First-principles data

formula	space group	case	method	remark	result
Ti4V3N7	C2/m, #12	-1% [100] uniaxial strain	r²SCAN	-	density of states within about 0.4 eV of the Fermi energy 0.441 states/eV per atom; strain-induced change in total energy 1.278 meV atom⁻¹; longitudinal stress in uniaxial tension (+) or compression (−) -4.243 GPa
HfNbGe2O8	I-4m2, #119	-	r²SCAN	doubtful	density of states within about 0.4 eV of the Fermi energy 0.270 states/eV per atom
PbSiGe2	P3m1, #156	biaxially strained by -1.6% in the (0001) plane	GGA-PBEsol	-	density of states within about 0.4 eV of the Fermi energy 0.208 states/eV per atom; strain-induced change in total energy 4.585 meV atom⁻¹; mean biaxial stress (tension positive) -1.710 GPa
Mo2Cr2CN3	P-6m2	P-6m2 order with 15% unlike pairs	LDA	-	density of states within about 0.4 eV of the Fermi energy 0.531 states/eV per atom
Ru2IrNiSi8	P2/m	+0.5% biaxial strain in the (001) plane	GGA-PBEsol	-	density of states within about 0.4 eV of the Fermi energy 0.424 states/eV per atom; strain-induced change in total energy 0.241 meV atom⁻¹; mean biaxial stress (tension positive) 0.695 GPa
Hf3Nb2WN6	Cmmm, #65	-	GGA-PBE	-	density of states within about 0.4 eV of the Fermi energy 0.430 states/eV per atom
HfZrTiN3	P3m1, #156	+1.6% biaxial strain in (0001), no Poisson relaxation	r²SCAN	-	density of states within about 0.4 eV of the Fermi energy 0.358 states/eV per atom; strain-induced change in total energy 10.61 meV atom⁻¹; mean biaxial stress (tension positive) 9.556 GPa
Mo3SnSe8	P-6m2, #187	-	r²SCAN	-	density of states within about 0.4 eV of the Fermi energy 0.148 states/eV per atom
Mn2CoNi	Pmmm, #47	-1.5% biaxial strain in (001), no Poisson relaxation	GGA-PBEsol	-	density of states within about 0.4 eV of the Fermi energy 1.252 states/eV per atom; largest on-site spin moment 1.989 μ_B; mean biaxial stress (tension positive) -8.626 GPa
Li4Sr	P63/mmc, #194	+1.2% [0001] uniaxial strain	WC	-	density of states within about 0.4 eV of the Fermi energy 0.618 states/eV per atom
Hf4S3Se3Te2	Pm, #6	-	LDA	-	density of states within about 0.4 eV of the Fermi energy 0.180 states/eV per atom
Be2Mn	P63/mmc, #194	-	GGA-PBEsol	-	density of states within about 0.4 eV of the Fermi energy 0.631 states/eV per atom
VNbO4	Pc, #7	-	GGA-PBE	-	density of states within about 0.4 eV of the Fermi energy 0.386 states/eV per atom; spin polarisation in the vicinity of the Fermi level 74.66 %; largest on-site spin moment 1.301 μ_B
TaNbSSe3	P3m1, #156	-	PBE+rVV10L	doubtful	density of states within about 0.4 eV of the Fermi energy 0.675 states/eV per atom
FePt2Ni9	P4/mmm, #123	+1% [001] uniaxial strain	GGA-PBEsol	-	density of states within about 0.4 eV of the Fermi energy 1.301 states/eV per atom; spin polarisation in the vicinity of the Fermi level -55.41 %; largest on-site spin moment 2.856 μ_B
CoPtSi4	R-3m, #166	-	SCAN	-	density of states within about 0.4 eV of the Fermi energy 0.211 states/eV per atom
In4ScSbAs5N	P3m1, #156	lattice parameters set to In4ScAlAs5N values	GGA-PBEsol	-	density of states within about 0.4 eV of the Fermi energy 0.269 states/eV per atom
TaNbMo2Ir4Si4	Pm, #6	-	GGA-PBE	-	density of states within about 0.4 eV of the Fermi energy 0.510 states/eV per atom; spin polarisation in the vicinity of the Fermi level 2.89 %; largest on-site spin moment 0.421 μ_B
ZrMn2 Laves phase	-	-0.75% [11-20] uniaxial strain	GGA-PBEsol	-	density of states within about 0.4 eV of the Fermi energy 1.289 states/eV per atom; spin polarisation in the vicinity of the Fermi level 11.40 %; largest on-site spin moment 0.859 μ_B; strain-induced change in total energy 0.299 meV atom⁻¹; longitudinal stress in uniaxial tension (+) or compression (−) -0.802 GPa
Si8C7Ge	Pm, #6	+2.25% [001] uniaxial strain	GGA-PBE	-	density of states within about 0.4 eV of the Fermi energy 0.087 states/eV per atom; strain-induced change in total energy 5.637 meV atom⁻¹; longitudinal stress in uniaxial tension (+) or compression (−) 6.960 GPa
Ti2CrMoAl12	P4/mmm, #123	-	GGA-PBEsol	-	density of states within about 0.4 eV of the Fermi energy 0.418 states/eV per atom; spin polarisation in the vicinity of the Fermi level 3.84 %; largest on-site spin moment 1.772 μ_B
W3ZrSe8	Pmm2, #25	+1% strain along the [001] axis, no transverse cell relaxation	PBE+D3(BJ)	-	density of states within about 0.4 eV of the Fermi energy 0.312 states/eV per atom; strain-induced change in total energy 0.981 meV atom⁻¹; longitudinal stress in uniaxial tension (+) or compression (−) 1.667 GPa
Ti3Mo3Co7	R3m, #160	biaxially strained by -1.5% in the (11-20) plane	GGA-PBE	-	density of states within about 0.4 eV of the Fermi energy 1.169 states/eV per atom
HfVTi2O8	Cmmm	-	GGA-PBE	doubtful	density of states within about 0.4 eV of the Fermi energy 0.266 states/eV per atom; spin polarisation in the vicinity of the Fermi level 96.06 %